Simulation summary

Q: What does rVV10 give for WSnS4 in Cm, No. 8?
A: The electronic DOS in a window of about ±0.2 eV centered on the Fermi energy is 0.348 states/eV per atom, the G_VRH is 16.60 GPa, the polycrystalline Young's modulus (Hill) is 42.78 GPa and the isotropic Poisson ratio (VRH) is 0.288.

Q: What does DFT-HSE06 give for the (110) surface of NbPd2 in I4/mmm (11.8 Å film)?
A: The electronic DOS in a window of about ±0.2 eV centered on the Fermi energy is 0.502 states/eV per atom.

Q: What does DFT-PBEsol give for the (10-11) surface of Rh4NiSi2 in R-3m (10.3 Å film)?
A: The electronic DOS in a window of about ±0.2 eV centered on the Fermi energy is 0.890 states/eV per atom, the spin polarization near EF is -22.12 % and the maximum local spin moment is 0.469 Bohr magnetons.

Task: estimate the DFT-HSE06 result for the V5Ga3(100) surface in I-4m2, No. 119 (7.3 Å film).
Answer: electronic DOS in a window of about ±0.2 eV centered on the Fermi energy 0.434 states/eV per atom

Q: What does DFT-PBEsol give for Ti3MoCo2Si3 in Amm2?
A: The electronic DOS in a window of about ±0.2 eV centered on the Fermi energy is 0.566 states/eV per atom, the G_VRH is 107.0 GPa, the polycrystalline Young's modulus (Hill) is 272.1 GPa, the isotropic Poisson ratio (VRH) is 0.271, the isotropic aggregate VP is 7.457 km s⁻¹ and the polycrystalline shear wave velocity is 4.177 km s⁻¹.

Task: estimate the BLYP result for a (100) surface slab of Fe2Pd3Ni (about 12 Å thick ({112} on the underlying tetragonal axes)).
Answer: electronic DOS in a window of about ±0.2 eV centered on the Fermi energy 0.817 states/eV per atom, spin polarization near EF -63.64 % and maximum local spin moment 3.238 Bohr magnetons

Q: What does r²SCAN+SOC give for the TiNb2Si6(001) surface in C222, No. 21 (13.1 Å film)?
A: The electronic DOS in a window of about ±0.2 eV centered on the Fermi energy is 0.565 states/eV per atom.

Task: estimate the DFT-PBEsol result for the Co2Ni3Al2(100) surface in C2/m, No. 12 (3.7 Å film).
Answer: electronic DOS in a window of about ±0.2 eV centered on the Fermi energy 1.413 states/eV per atom, spin polarization near EF -65.93 % and maximum local spin moment 1.501 Bohr magnetons

Task: estimate the DFT-r2SCAN result for the SrMgAu5(100) surface in I-4m2, No. 119 (14.3 Å film).
Answer: electronic DOS in a window of about ±0.2 eV centered on the Fermi energy 0.279 states/eV per atom

Q: What does DFT-PBEsol give for the (11-20) surface of Rh2Co4Pt in R3m (3.9 Å film)?
A: The electronic DOS in a window of about ±0.2 eV centered on the Fermi energy is 1.590 states/eV per atom, the spin polarization near EF is -33.88 % and the maximum local spin moment is 2.008 Bohr magnetons.

Task: estimate the r²SCAN+D4 result for the AgCu8(10-11) surface in R-3, No. 148 (7.6 Å film).
Answer: electronic DOS in a window of about ±0.2 eV centered on the Fermi energy 0.325 states/eV per atom

Q: What does r²SCAN+rVV10 give for the MgZr2N(11-20) surface in R3m, No. 160 (9.8 Å film)?
A: The electronic DOS in a window of about ±0.2 eV centered on the Fermi energy is 0.725 states/eV per atom.